Crystal & Space group & Case & Functional & D(E) averaged from about 0.2 eV below to about 0.2 eV above E$_F$ [states/eV per atom] \\
\hline
ZrTiGe$_2$Si$_2$ & C2 & (100) slab, film 6.6 angstroms in thickness & DFT (PBEsol) & 0.576 \\